Within DFT (r2SCAN), gallium niobate (GaNbO4) [Pnc2] is found to have a Ga 4s orbital occupancy per atom of 0.5, an occupied Ga 4s band center relative to the valence band maximum of -5.77 eV, a Ga 4p orbital occupancy per atom of 0.7, an occupied Ga 4p band center relative to the valence band maximum of -3.83 eV, a Nb 4d orbital occupancy per atom of 2.5 and an occupied Nb 4d band center relative to the valence band maximum of -3.83 eV. Within DFT (r2SCAN), SrZn2InSn intermetallic [I4mm] is found to have an interband contribution to ε_2 at 3 eV of 17 and an interband contribution to ε_2 at 5 eV of 4.8. YMgTe2 [Amm2] was studied in r²SCAN+rVV10, where its modulus of the Y atomic spin moment with SO coupling equals 0.17 Bohr magnetons. Within DFT (r2SCAN), alpha-copper pyrovanadate is found to have an average Bader volume per Cu atom of 10.4 Å³, an average Bader volume per V atom of 7.5 Å³ and an average Bader volume per O atom of 15.0 Å³.